Simulation summary

Ca2NI [R-3m], (11-20) surface, 7.5 Å film; MACE-MPA-0 (machine-learned potential); surface formation energy 0.54 J m⁻²
zinc-blende GaAs [F-43m], (110) surface, 6.0 Å film; DFT-PBEsol; surface formation energy 0.73 J m⁻²; vs experiment: surface energy = 0.87 J/m² ((110) face, fracture energy, fracture experiments)